Calculated properties

Q: What does r2SCAN meta-GGA give for Mn2IrCoGe2 [P-6m2]?
A: The net magnetization is 1.34 μB per atom.

Q: What does PBE+U give for LiCr3Zn2O8 [R-3m]?
A: The net magnetization is 0.50 μB per atom.

Q: What does DFT (PBEsol) give for Ca6MnN5 [P63/mcm] (spins alternating (0001) planes)?
A: The net magnetization is 0.00 μB per atom.

Task: estimate the DFT (PBE) result for Fe2 Ni1 Y1 Zn2 [P6/mmm, #191].
Answer: net magnetization 0.78 μB per atom